| Formula | Space group | System | Theory | Remark | Result |
|---|---|---|---|---|---|
| HfZrO4 | Pc | Ga on Hf's site next to Ta on Hf's site, an ordered alloy, in its lowest form at each charge | DFT-HSE06 | not checked against measurements | acceptor ionization energy (0/-1) 4.95 eV; rate of change with pressure of E_T − E_V for the (0/-1) level 16 meV/GPa; d(E_C − E_T)/dp, 0/-1 level -5 meV/GPa |
| tetragonal strontium titanium trioxide | - | point defect Ru_Ti, net magnetization 1 μB (q = -1), 0 μB (q = -2) | DD-r²SCAN | depends on the cell's size; may include a distortion of the host itself | (-1/-2) charge transition level above the VBM 2.98 eV; (-1/-2) charge transition level below the CBM 0.77 eV |
| 4H-SiC | P63mc | Mg on Si's site next to Ti on Si's site, in its lowest form at each charge | DFT-r2SCAN | the spin is unsure; not checked against measurements | acceptor ionization energy (0/-1) 0.39 eV; rate of change with pressure of E_T − E_V for the (0/-1) level 1 meV/GPa; d(E_C − E_T)/dp, 0/-1 level 2 meV/GPa |
| bixbyite In2O3 | Ia-3 | Zn on In's site, on the In site with 6 O neighbours at a mean 2.19 Å, net spin 1 μB at charge 0 and 0 μB at charge -1, in a metastable form at charge 0 | DFT-r2SCAN | the same atoms are lower as another defect; this method missed its lab check | acceptor ionization energy (0/-1) 0.52 eV; (0/-1) charge transition level below the CBM 1.14 eV |